Calculated properties

Compound  Symmetry  Theory  ΔH_f [eV/atom]
AcOH  F4̄3m, no. 216  DFT-PBEsol  -2.21